DFT results

| crystal | space group | case | method | remark | result |
|---|---|---|---|---|---|
| amorphous indium-zinc oxide (1:5 In:Zn) | - | O atom (bonded to 4 Zn at 1.95 to 2.07 Å), sample 6, generated by quenching, no defect introduced | LAK on r2SCAN geometries | such values missed their lab check; a learned potential made the glass | electric quadrupole coupling constant C_Q of the O-17 nucleus -4.17 MHz |
| SiCl$_2$SiCl$_3$–Cl bond-breaking step Si$_2$Cl$_6$* → SiCl$_2$SiCl$_3$* + Cl* on Si-terminated NbSi$_2$(10-12) with 6.5 CH$_3$ nm⁻² preadsorbed | - | lateral cell area: 1.53 nm² | optB88-vdW//rev-vdW-DF2 | the same calculation in rev-vdW-DF2 missed its lab check on clean surfaces' barriers; the surface itself rearranges; the layer rearranges into a higher form than its reference, and a lower one may exist; may include a further rebuilding of the surface; no saddle, and the path may rise further | E$_{max}$(proposed path) − E(adsorbed reactant) 1.61 eV |
| Nb | Im-3m, #229 | S interstitial at the 1/2⟨111⟩ screw dislocation, b = 1/2⟨111⟩, line direction ⟨111⟩, defect spacing of 8.5 Å along the line | DFT (PBEsol) | - | nearest-neighbor distance of S in the bulk 2.24 Å; Löwdin charge of S in the bulk 0.23 e |
| 4H-SiC | - | tungsten-for-carbon substitution, 4H polytype, hexagonal C site, charge state +2, W relaxed off-center, resembling a vacancy-interstitial pair, free-carrier scattering neglected, defect concentration 1×10²⁰ cm⁻³, directionally averaged | r2SCAN + T-matrix and Boltzmann transport | this method missed its lab check on dopants that give free carriers; the defect's scattering is probably a little low | relative decrease in lattice thermal conductivity κ$_L$ at 300 K 80 %; additional thermal resistivity at 300 K 9.5 m K/kW |
| monoclinic (P21/c) ZrO2 with Al on 6.25% of the cation sites and H on 3.12% of the anion sites | - | stress-free, one quasi-random Zr30Al2O62H2 cell | HSE06 on r2SCAN+rVV10 geometries | not checked against measurements | ΔE relative to the polar Pca2_1 phase -52.8 meV per formula unit |
| wurtzite Zn0.67Mg0.33O with Ca on 16.7% of the cation sites | - | stress-free, one quasi-random Zn24Mg16Ca8O48 cell, lowest unconstrained path found for polarization reversal in 48 formula units | DFT-LDA | not checked against measurements; its saddle is one of uniform reversal | ferroelectric switching barrier 19.0 meV per formula unit |
| W(110) (clean surface) | - | C atom (bonded to 3 H and C) of intact adsorbed BuNH2, coverage = 0.88/nm2 | r2SCAN ΔSCF on r2SCAN+rVV10 geometries | its lab check passed, but had no case like this; the hole is probably overscreened in this small cell | C 1s BE (vs. E$_F$, one-point calibration to experiment) 284.86 eV |
| bare Au(111) | - | surface Au atom (bonded to 9 Au, and to Cl of the adsorbate; level with the adsorbate-free surface's top heavy atom; one of 3 alike) beside the adsorbed product of the step TiCl4 → TiCl3* + Cl*, coverage 0.86 per nm² | r2SCAN ΔSCF on r2SCAN+rVV10 geometries | its lab check passed, but had no case like this; the real surface's full reconstruction is left out; the product may have lower forms | Au 4f7/2 BE (vs. E$_F$, one-point calibration to experiment) 83.52 eV; Au 4f7/2 CLS relative to the substrate component -0.42 eV; initial-state contribution to the Au 4f7/2 core-level shift relative to the substrate peak -0.41 eV; final-state (screening) contribution to the Au 4f7/2 binding energy shift from the substrate line -0.01 eV |
| wurtzite GaN | - | manganese-for-gallium substitution paired with lithium in an interstitial position, minimum-energy configuration at every charge state | HSE06 hybrid DFT | the pair may not be bound; not checked against measurements | (+1/+2) thermodynamic transition level above the valence band edge 0.49 eV; d(E$_T$ − E$_V$)/dp, +2/+1 level 4 meV/GPa; pressure coefficient of E$_C$ − ε(+2/+1) 34 meV/GPa |
| bare monoclinic HfO2(001) | - | N atom (in C10H30N5Ta; bonded to 2 C and Ta; one of 3 alike) of reacted Ta(NMe2)5 (split into C8H24N4Ta (on Hf and O) and C2H6N (on Hf)), coverage 0.95 per nm² | r2SCAN on r2SCAN+rVV10 geometries | the surface is metastable, as it has a lower form; includes a rearrangement of the slab; other products may be lower | ground-state Bader charge of N -1.23 e; Bader charge of N with the core hole (hole charge included) -1.19 e; gain in QTAIM electron population of the adsorbate due to the core hole (exaggerates the charge transfer) 0.18; CLS_max − CLS_min for N 1s over like atoms (initial state) 0.48 eV |
| alpha-cristobalite SiO$_2$ (101) surface carrying 4.9 × 10¹⁴ single silanols/cm² | - | band of the bend of OH bonded to Ru (mixed with the torsion of OH bonded to Si; one mode per cell) at the reacting site after the step O-Ru(C5H5)(CO)2* + H2O → O-Ru(OH)(CO)2* + CpH (earlier: RuCpEt(CO)2 binds at O-H and loses Et as C2H6), A$_{cell}$ = 1.6 nm² | DFT (PBEsol) | not checked against measurements; the product may have lower forms | absolute IR intensity A per cell (E-field perpendicular to the surface) 32 km/mol |
| GaAs(100)-(2×2), ending in As-S pairs | - | recoil ejection of Ga from the surface, Ga given 9.38 eV along the outward surface normal, 3 Ga-As and 1 Ga-S bonds to the rest of the surface, Δz = 1.50 Å below the highest atom, 1.28 nm² cell, 0 K, single run | r2SCAN molecular dynamics | - | force on gallium directed back towards the surface at 10.19 fs 3.34 eV/Å; force on gallium directed back towards the surface at 21.97 fs 3.53 eV/Å; force on gallium directed back towards the surface at 35.38 fs 1.78 eV/Å; force on gallium directed back towards the surface at 47.48 fs 0.84 eV/Å; force on gallium directed back towards the surface at 62.59 fs 0.42 eV/Å; force on gallium directed back towards the surface at 78.1 fs 0.73 eV/Å |
| magnesium adatom on silver (111) | - | - | DFT (PBEsol) | the same calculation in r2SCAN+rVV10 missed its lab check on metal adatoms | adatom adsorption energy, E$_{ads}$ = E(slab+atom) − E(slab) − E(atom) -1.622 eV |
| elementary step MoOCl$_4$* → MoCl$_4$* + O* on CO-covered Mo(321) with 7.2 preadsorbed CO per nm² | - | lateral cell area: 1.11 nm² | harmonic transition-state theory on RPBE//rev-vdW-DF2 | the saddle has no imaginary mode on a rigid slab; the layer rearranges into a higher form than its reference, and a lower one may exist; any barrier to entering the layer is left out; may be too fast, as any rise to the separated fragments isn't counted; further bonds break past the saddle | log10 γ (reaction probability per gas-phase collision with the surface, no blocking by the layer, 300 °C) 0.0 |
| CH$_3$CC* → CH$_2$CC* + H* on Al/Cu-terminated θ-CuAl$_2$(101) | - | - | harmonic transition-state theory on rev-vdW-DF2 | this method missed its lab check on barriers | 200 °C forward rate constant, log10(k/s⁻¹) 1.4; 300 °C forward rate constant, log10(k/s⁻¹) 3.3; 400 °C forward rate constant, log10(k/s⁻¹) 4.7; 300 °C reverse rate constant per site at unit coverages, log10(k/s⁻¹) 4.1 |
| wurtzite Ga$_{0.67}$Sc$_{0.33}$N(0001) film sandwiched between two Rh(111) electrodes under short-circuit boundary conditions | - | 8 cation monolayers, minority cation in zigzag chains, fcc Rh lattice-matched to the film, abrupt monodomain model, interface on the head side of the polarization | r2SCAN+rVV10 | not checked against measurements | density of atomic contacts across the interface between film-side Ga and electrode-side Rh 15.3 per nm²; closest Ga(film)···Rh(electrode) contact 2.48 Å; mean interfacial bond length between film Ga and electrode Rh 2.73 Å; density of atomic contacts across the interface between film-side Sc and electrode-side Rh 14.1 per nm²; closest Sc(film)···Rh(electrode) contact 2.63 Å; mean interfacial bond length between film Sc and electrode Rh 3.11 Å |
| the reaction HF* → F* + H* on Si-terminated tetragonal WSi2(112) precovered with 16.9 F per nm² | - | 1.24 nm² cell | harmonic transition-state theory on rev-vdW-DF2 | this method missed its lab check on clean surfaces' barriers; the surface itself rearranges; the layer has a lower arrangement that the search missed; may include a further rebuilding of the surface | 200 °C forward rate constant, log10(k/s⁻¹) 3.0; 300 °C forward rate constant, log10(k/s⁻¹) 4.3; 400 °C forward rate constant, log10(k/s⁻¹) 5.3 |
| the gas-phase protolysis Rh(CH3O)Cl2 + CH3OH → Rh(CH3O)2Cl + HCl | - | - | collision-limit rate theory on ωB97M-V//ωB97X-D3(BJ) | this method missed its lab check on rates; no saddle was found, and the real rate may be far lower | log10 per-collision reaction probability (upper bound, 100 °C, high-pressure limit) -5.2; log10 per-collision reaction probability (upper bound, 200 °C, high-pressure limit) -4.4; log10 per-collision reaction probability (upper bound, 300 °C, high-pressure limit) -3.9; log10 per-collision reaction probability (upper bound, 400 °C, high-pressure limit) -3.5 |
| amorphous gallium-zinc oxide (1:2 Ga:Zn) | - | O atom (bonded to 2 Ga and 2 Zn; 2.74 Å from the defect) at an O vacancy (charge 0; the missing O was bonded to 1 Ga and 3 Zn; nearest metals Ga at 1.4 Å, Zn at 1.6 Å, Zn at 2.2 Å, Zn at 2.3 Å and Zn at 3.2 Å) | HSE06 on r2SCAN geometries | such values missed their lab check; a learned potential made the glass | electric quadrupole coupling constant C_Q of the O-17 nucleus -3.51 MHz |
| beta-Si$_3$N$_4$ | - | carbon-for-silicon substitution paired with a titanium-for-silicon substitution, N↑ − N↓ equivalent to 1 μB at q = -1 and 0 μB at q = -2, higher-lying local minimum at q = -1 | DD-r2SCAN | the spin is unsure; a lower electronic state was found; from an extrapolated curve; such barriers missed their lab check, and real ones can be far lower | classical hole-capture energy barrier from the crossing of the configuration-coordinate curves, initial charge -2 1.81 eV |
| H interstitial near the HfO$_2$/GaAs(110) interface | - | 1.7 Å into the amorphous HfO2 from interface 2, the lower (110) face of GaAs against HfO2, bonded to 1 O at charge +1, bonded to 1 Ga + 1 Hf at charge -1 | HISS | one site in one model; the H stays a proton, with its electrons on the stack's own atoms; its depth differs with its charge; the same calculation in HSE06 missed its lab check | spacing of the (q/q−1) and (q+1/q) charge transition levels, U_eff = ε(q/q−1) − ε(q+1/q), at q = 0 -1.34 eV |
| w-AlN | - | carbon-for-nitrogen substitution paired with a calcium-for-aluminum substitution, charge +1, spin 1/2, about Cs symmetry, nucleus: Ca with 3 N at 2.17 to 2.23 Å and 1 C at 2.31 Å, part of the defect, 2.23 Å from the atom with the most spin | HSE06 hybrid DFT | this charge is never the stable one; the sign means little, as η is near 1 | eQV_zz/h for ⁴³Ca 5.44 MHz; asymmetry parameter η 0.96 |
| the reaction Al(iPr-amd)(CH3)2* → Al(iPr-amd)(CH3)* + CH3* on Al-terminated NiAl(100) | - | iPr-amd: N,N'-diisopropylacetamidinate | rev-vdW-DF2 | this method missed its lab check | barrier height from the adsorbed reactant to the transition state 0.45 eV; transition-state energy relative to the gas-phase reactant -1.80 eV |
| bare monoclinic ZrO2(-111) | - | surface O atom (bonded to 2 Zr, and to Ti of the adsorbate; 0.1 Å above the adsorbate-free surface's top heavy atom) beside intact adsorbed TiCl4, coverage 0.75 per nm² | r2SCAN ΔSCF on r2SCAN+rVV10 geometries | its lab check passed, but had no case like this | O 1s binding energy (referenced to the vacuum level of the adsorbate-free surface, calibrated to one measured line) 536.03 eV; O 1s CLS relative to the substrate component 0.88 eV; initial-state contribution to the O 1s core-level shift relative to the substrate peak 0.85 eV; final-state (screening) contribution to the O 1s binding energy shift from the substrate line 0.03 eV |